Q: What does rev-vdW-DF2 give for the reaction Ni(CH2CHCH2)(Cp)* → Ni(CH2CHCH)(Cp)* + H* on Ni/Si-terminated NiSi(111) precovered with 2.6 Si per nm² (slab cell with a surface area of 1.16 nm²) (remark: this method missed its lab check on clean surfaces' barriers)?
A: The forward activation barrier from the adsorbed reactant is 1.17 eV.

Task: estimate the rev-vdW-DF2 result for the reaction AlH3(N(CH3)3)* → AlH2(N(CH3)3)* + H* on Al/Cu-terminated θ-CuAl2(101) (remark: this method missed its lab check; a bond is so stretched that an adsorbate may be little more than its pieces; the path may not begin at the reactant's pose; it probably has a faster way to split).
Answer: forward activation barrier from the adsorbed reactant 0.22 eV

Q: What does optB88-vdW//rev-vdW-DF2 give for the reaction Ti(NH3)CpCl* → TiCpCl* + NH3* on N/Ti-terminated TiN(100) (remark: the same calculation in rev-vdW-DF2 missed its lab check)?
A: The forward activation barrier from the adsorbed reactant is 0.08 eV.

Q: What does r2SCAN+rVV10//rev-vdW-DF2 give for decomposition of adsorbed CHCCHCCO to adsorbed CHCCHC and adsorbed CO on the Rh(100) surface (remark: the same calculation in rev-vdW-DF2 missed its lab check)?
A: The forward activation barrier from the adsorbed reactant is 0.53 eV and the transition-state energy relative to the gas-phase reactant is -5.98 eV.

Q: What does rev-vdW-DF2 give for the reaction Ni(tmeda)Cl2* → Ni(CH3N(CH3)CH2CHN(CH3)CH3)Cl2* + H* on Al/Ni-terminated NiAl(110) precovered with 21.9 Ni per nm² (1.64 nm² cell, tmeda: tetramethylethylenediamine) (remark: this method missed its lab check on clean surfaces' barriers; the program warned about an electronic state; an adsorbed state may be short-lived; the barrier may be too low, as DFT didn't follow the whole path)?
A: The forward activation barrier from the adsorbed reactant is 1.24 eV.

Task: estimate the RPBE//rev-vdW-DF2 result for the reaction Si3H8* → SiH3SiH2SiH2* + H* on Si-terminated CoSi2(111) precovered with 2.7 Me-amd per nm² (1.49 nm² cell, Me-amd: N,N'-dimethylacetamidinate) (remark: the layer has a lower arrangement that the search missed; the reactant is unbound in this method, so this means little).
Answer: forward activation barrier from the adsorbed reactant 1.65 eV

Task: estimate the r2SCAN+rVV10//rev-vdW-DF2 result for the loss of one H atom from adsorbed CH$_3$CH(CH$_2$)OH to the W(110) surface, leaving CH$_3$C(CH$_2$)OH* and H* (remark: the same calculation in rev-vdW-DF2 missed its lab check).
Answer: forward activation barrier from the adsorbed reactant 0.16 eV

Q: What does RPBE//rev-vdW-DF2 give for the reaction Ru(Me-amd)2(CO)2* → Ru(Me-amd)(CO)2* + Me-amd* on Ru(0001) precovered with 5.7 NH per nm² (1.59 nm² cell, Me-amd: N,N'-dimethylacetamidinate) (remark: the reactant is unbound in this method, so this means little)?
A: The forward activation barrier from the adsorbed reactant is 0.57 eV.

Task: estimate the RPBE//rev-vdW-DF2 result for the reaction Ru(chd)(CO)2* → Ru(CO)2* + chd* on Al/Ru-terminated RuAl(110) (chd: 1,3-cyclohexadiene) (remark: DFT didn't follow the whole path).
Answer: forward activation barrier from the adsorbed reactant 1.22 eV

Task: estimate the RPBE//rev-vdW-DF2 result for the reaction MoH(Cp)* → Mo(Cp)* + H* on Mo/Si-terminated tetragonal MoSi2(110).
Answer: forward activation barrier from the adsorbed reactant 0.62 eV

Task: estimate the optB88-vdW//rev-vdW-DF2 result for the reaction AlH3(N(CH3)3)* → AlH2(N(CH3)3)* + H* on Al-terminated Al3Ta(110) precovered with 8.6 CH3O per nm² (slab cell with a surface area of 1.4 nm²) (remark: the same calculation in rev-vdW-DF2 missed its lab check on clean surfaces' barriers; an adsorbed state may be short-lived; it may split as it lands; the layer has a lower arrangement that the search missed; the surface itself rearranges; the layer rearranges into a higher form than its reference, and a lower one may exist; only an estimate, as no saddle converged).
Answer: forward activation barrier from the adsorbed reactant 0.41 eV

Task: estimate the RPBE//rev-vdW-DF2 result for the reaction SiHCl$_3$* → SiHCl$_2$* + Cl* on Si-terminated NiSi$_2$(111) precovered with 8.7 Cl per nm² (slab cell with a surface area of 1.15 nm²) (remark: the surface itself rearranges; the barrier may be too high, as the path starts above the reactants' lowest state; the layer rearranges into a higher form than its reference, and a lower one may exist; the reactant is unbound in this method, so this means little).
Answer: forward activation barrier from the adsorbed reactant 4.35 eV

Task: estimate the optB88-vdW//rev-vdW-DF2 result for *CH$_3$OH → *CH$_3$O + *H on N(CH$_3$)$_2$*-precovered Mo(321), 3.6 N(CH$_3$)$_2$* nm⁻² (slab cell with a surface area of 1.11 nm²) (remark: the same calculation in rev-vdW-DF2 missed its lab check on clean surfaces' barriers).
Answer: forward activation barrier from the adsorbed reactant 0.25 eV, activation barrier for the back reaction starting from separately adsorbed products 2.07 eV and transition-state energy relative to that on the clean surface, both referenced to the gas phase 0.55 eV

Q: What does rev-vdW-DF2 give for the loss of one H atom from adsorbed CH$_3$N(CH$_3$)CH(O)CHN(CH$_3$)CH$_3$ to the Co(0001) surface, leaving CH$_3$N(CH$_2$)CHCH(O)N(CH$_3$)CH$_3$* and H* (remark: this method missed its lab check)?
A: The forward activation barrier from the adsorbed reactant is 0.77 eV.

Q: What does r2SCAN+rVV10//rev-vdW-DF2 give for the reaction HfH(cyclo[CCHCHCHCH])CpCl* → Hf(cyclo[CCHCHCHCH])CpCl* + H* on Hf/N-terminated HfN(100) (remark: the same calculation in rev-vdW-DF2 missed its lab check)?
A: The forward activation barrier from the adsorbed reactant is 0.81 eV.

Q: What does r2SCAN+rVV10//rev-vdW-DF2 give for the decomposition of Co(CH$_2$CHCH$_2$)(CO)$_3$* to Co(CH$_2$CHCH$_2$)(CO)$_2$* + CO* on N(CH$_3$)$_2$-covered Co/Si-terminated CoSi(100) at 2.6 N(CH$_3$)$_2$/nm² (slab cell with a surface area of 1.56 nm²) (remark: the same calculation in rev-vdW-DF2 missed its lab check on clean surfaces' barriers; an adsorbed state may be short-lived; the slab's lower magnetic state isn't used)?
A: The forward activation barrier from the adsorbed reactant is 0.31 eV.

Q: What does RPBE//rev-vdW-DF2 give for the reaction cyclo[CH(SiI)CHCHCHCH]* → (Cp)* + SiI* on Si-terminated Mo$_5$Si$_3$(110) (remark: a bond is so stretched that an adsorbate may be little more than its pieces; the barrier may be far too high, as the path may not begin at the reactant's lowest pose)?
A: The forward activation barrier from the adsorbed reactant is 0.41 eV.

Q: What does r2SCAN+rVV10//rev-vdW-DF2 give for the reaction MoF6* → MoF5* + F* on Si-terminated Mo3Si(110) precovered with 14.8 F per nm² (1.35 nm² cell) (remark: the same calculation in rev-vdW-DF2 missed its lab check on clean surfaces' barriers; the surface itself rearranges; the layer has a lower arrangement that the search missed; the saddle has no imaginary mode on a rigid slab; the layer rearranges into a higher form than its reference, and a lower one may exist; may include a further rebuilding of the surface)?
A: The forward activation barrier from the adsorbed reactant is 0.29 eV.

Q: What does rev-vdW-DF2 give for the reaction Al(dmap)(CH3)* → Al(CH3)* + dmap* on Al/Cu-terminated η2-CuAl(001) (axes b < c < a) (dmap: 1-dimethylamino-2-propoxide) (remark: this method missed its lab check; DFT didn't follow the whole path)?
A: The forward activation barrier from the adsorbed reactant is 0.88 eV.

Task: estimate the rev-vdW-DF2 result for the Al(CH$_3$)$_2$ClF* → Al(CH$_3$)$_2$Cl* + F* step on Al-terminated D0₂₃-ZrAl$_3$(110) (remark: this method missed its lab check).
Answer: forward activation barrier from the adsorbed reactant 0.94 eV

Q: What does r2SCAN+rVV10//rev-vdW-DF2 give for the surface reaction [CH$_3$][N]1[Si]2[N]([CH$_3$])[C]12[CH$_3$]* → cyclo[C(CH$_3$)N(CH$_3$)SiN(CH$_3$)]* on the (111) facet of Ni (remark: the same calculation in rev-vdW-DF2 missed its lab check; an earlier saddle may be higher; further bonds break past the saddle)?
A: The forward activation barrier from the adsorbed reactant is 0.75 eV.

Q: What does RPBE//rev-vdW-DF2 give for the reaction IrCp(CO)2* → Ir(CO)2* + (Cp)* on Ir(211) precovered with 5.5 H per nm² (slab cell with a surface area of 1.82 nm²) (remark: an adsorbate's ring lies on the surface, and has nearly left its metal; the saddle is mainly another motion than the bond's breaking)?
A: The forward activation barrier from the adsorbed reactant is 0.07 eV.

Task: estimate the r2SCAN+rVV10//rev-vdW-DF2 result for the reaction AlH(CH3)2* → Al(CH3)2* + H* on Al-terminated γ-TiAl(110) precovered with 4.4 N(CH3)2 per nm² (1.37 nm² cell) (remark: the same calculation in rev-vdW-DF2 missed its lab check on clean surfaces' barriers; the layer rearranges into a higher form than its reference, and a lower one may exist; an adsorbed state may be short-lived; the slab's lower magnetic state isn't used).
Answer: forward activation barrier from the adsorbed reactant 0.02 eV

Q: What does RPBE//rev-vdW-DF2 give for the Nb(CH$_3$)$_3$Cl$_2$* → Nb(CH$_2$)(CH$_3$)$_2$Cl$_2$* + H* step on Si-terminated NbSi$_2$(10-12) at a N(CH$_3$)$_2$ precoverage of 3.3 nm⁻² (slab cell with a surface area of 1.53 nm²) (remark: the layer rearranges into a higher form than its reference, and a lower one may exist; the search may have missed a lower arrangement of the layer; the reactant is unbound in this method, so this means little)?
A: The forward activation barrier from the adsorbed reactant is 0.50 eV.

Task: estimate the r2SCAN+rVV10//rev-vdW-DF2 result for the reaction CFO* → CF* + O* on Pt(111) (remark: the same calculation in rev-vdW-DF2 missed its lab check).
Answer: forward activation barrier from the adsorbed reactant 2.23 eV

Q: What does RPBE//rev-vdW-DF2 give for the reaction NiCp(NO)* → Ni(NO)* + (Cp)* on Ni-terminated δ-Ni2Si(100) (axes b < a < c) precovered with 2.9 N(CH3)2 per nm² (slab cell with a surface area of 1.05 nm²) (remark: the layer rearranges into a higher form than its reference, and a lower one may exist; an adsorbate's ring lies on the surface, and has nearly left its metal; the barrier may be too high, as the path starts above the reactants' lowest state; a lower path, on which other bonds change too, may exist)?
A: The forward activation barrier from the adsorbed reactant is 1.59 eV.

Task: estimate the optB88-vdW//rev-vdW-DF2 result for the reaction CH3* → CH2* + H* on Al/Rh-terminated RhAl(110) precovered with 7.9 CH3 per nm² (1.01 nm² cell) (remark: the same calculation in rev-vdW-DF2 missed its lab check on clean surfaces' barriers).
Answer: forward activation barrier from the adsorbed reactant 0.89 eV, activation barrier for the back reaction starting from separately adsorbed products 0.53 eV and transition-state energy relative to that on the clean surface, both referenced to the gas phase 1.20 eV

Task: estimate the RPBE//rev-vdW-DF2 result for SiH$_2$I$_2$(ads) → SiHI$_2$(ads) + H(ads) on TiSi$_2$(111) (C54 phase, Si termination, F precoverage 15.4 nm⁻²) (slab cell with a surface area of 1.36 nm²) (remark: the surface itself rearranges; the layer rearranges into a lower form than its reference; the layer has a lower arrangement that the search missed; counts from the reactant's rearranged layer; the top may be too high, as its layer is in a higher form than the reactant's; may include a further rebuilding of the surface; the reactant is unbound in this method, so this means little).
Answer: forward activation barrier from the adsorbed reactant 1.33 eV